{"compound": "CrTeBr", "space_group": "P3m1", "method": "r²SCAN+rVV10", "saturation magnetization [T]": 0.44}
{"compound": "Magnéli phase Ti5O9", "method": "r²SCAN", "saturation magnetization [T]": 0.16, "degree of spin polarisation at the Fermi energy [%]": 96}
{"compound": "Ce2NiSiI2", "space_group": "P3m1", "method": "r²SCAN+rVV10", "saturation magnetization [T]": 0.13}
{"compound": "double perovskite SFMO", "space_group": "I4/m", "method": "r²SCAN", "saturation magnetization [T]": 0.38, "degree of spin polarisation at the Fermi energy [%]": -100, "experiment": "saturation magnetisation = 0.25 T (298 K)"}
{"compound": "Ag3SbBr8", "space_group": "R-3m", "method": "r²SCAN+rVV10", "saturation magnetization [T]": 0.052, "degree of spin polarisation at the Fermi energy [%]": -56}
{"compound": "CaVO3", "space_group": "C2/m", "method": "r²SCAN", "saturation magnetization [T]": 0.22, "degree of spin polarisation at the Fermi energy [%]": 100}
{"compound": "Ba8Rh3S", "space_group": "R-3m", "method": "r²SCAN+rVV10", "saturation magnetization [T]": 0.046, "degree of spin polarisation at the Fermi energy [%]": -8}
{"compound": "NASICON-type SrMo2(PO4)3", "method": "r²SCAN", "saturation magnetization [T]": 0.23, "degree of spin polarisation at the Fermi energy [%]": 100}
{"compound": "Ba2Cu2Ga", "space_group": "R-3m", "method": "r²SCAN+rVV10", "saturation magnetization [T]": 0.031, "degree of spin polarisation at the Fermi energy [%]": -6}
{"compound": "Sr6NiIr", "space_group": "C2/m", "method": "r²SCAN+rVV10", "saturation magnetization [T]": 0.003, "degree of spin polarisation at the Fermi energy [%]": -2}
{"compound": "Ba6Pt2As", "space_group": "C2/m", "method": "r²SCAN+rVV10", "saturation magnetization [T]": 0.011, "degree of spin polarisation at the Fermi energy [%]": 7}
{"compound": "Fe3O4", "space_group": "Imma", "method": "r²SCAN", "saturation magnetization [T]": 0.64, "degree of spin polarisation at the Fermi energy [%]": -100, "experiment": "Fe3O4 (magnetite, Fd-3m): saturation magnetisation = 0.6 T (saturation)"}
{"compound": "MnV5O12", "space_group": "C2", "method": "r²SCAN", "saturation magnetization [T]": 0.39}
{"compound": "BaSr3Pd", "space_group": "Cmc21", "method": "r²SCAN+rVV10", "saturation magnetization [T]": 0.015, "degree of spin polarisation at the Fermi energy [%]": -30}
{"compound": "La3P2", "space_group": "P-3m1", "method": "r²SCAN+rVV10", "saturation magnetization [T]": 0.041, "degree of spin polarisation at the Fermi energy [%]": -28}
{"compound": "Magnéli phase V7O13", "method": "r²SCAN", "saturation magnetization [T]": 0.53, "degree of spin polarisation at the Fermi energy [%]": 100}